Simulation summary

atomic sulfur on the bare Ir(111) surface, surface coverage 0.98 /nm²
functional: rev-vdW-DF2
minimum S-Ir distance between adsorbate S and surface Ir: 2.31 Å